Calculated properties

- HfRuI6 (P-31m): LDA bulk modulus 17 GPa
- NbGaO4 (#82), uniaxially strained by +1% along [110]: DD-RSH-CAM computed smallest direct gap 9.428 eV
- Hf2WS5Te (#156): vdW-DF3-opt2 volume 20.9 Å³/atom
- ZnHfO3 (R-3): WC (remark: doubtful) hole mass (harmonic mean over directions) 1.591 m_e
- GaNi2Hf3 (#123): GGA-PBEsol (remark: without LO-TO splitting) highest zone-center phonon 194 cm-1
- AlCu2Ti (#225), uniaxially strained by -3% along [110]: EAM (force field) lowest optical phonon at the zone centre (negative if imaginary) 149.2 cm⁻¹
- CdPb2S2Se (#8), biaxially strained by +2% in the (001) plane: r²SCAN volume 27.4 Å³/atom
- NiGa2S4 (C2/m), -3% uniaxial strain along [010]: HSE largest spin moment on one atom 1.547 μB